TiSiO$_4$ (No. 46) by MACE-MPA-0 (machine-learned potential) → ΔH$_f$ -3.03 eV atom⁻¹
TaSiC$_2$ (No. 156), ordered P3m1 structure with 38% unlike-atom pairs by RPBE (remark: doubtful: it includes the strain energy of another functional's geometry) → ΔH$_f$ 0.03 eV atom⁻¹
TiPtSe$_4$ (No. 10) by PBE+D3(BJ) → ΔH$_f$ -0.66 eV atom⁻¹
CdIn2SiO6 (P-6m2) by r2SCAN+D3(BJ) (remark: doubtful: it includes the strain energy of another functional's geometry) → ΔH$_f$ -1.75 eV atom⁻¹